tetragonal Ti₃Ge in P4₂/n (no spin) was studied in r2SCAN meta-GGA, where its volume equals 16.7 Å^3/atom.
MnPd5Si in P4/mmm was studied in r2SCAN meta-GGA, where its volume equals 15.0 Å^3/atom.